Task: estimate the r2SCAN meta-GGA result for Ga3InN4 (Cmc21).
Answer: cell volume per atom 12 Å^3/atom

Task: estimate the r2SCANh result for Li2Ge2Te3 (R-3m).
Answer: cell volume per atom 25 Å^3/atom

Task: estimate the r2SCAN+rVV10 result for PbCa3Se4 (Pm-3m).
Answer: cell volume per atom 27 Å^3/atom

Q: What does r2SCAN meta-GGA give for AuSr2Si3 (Fddd)?
A: The cell volume per atom is 24 Å^3/atom.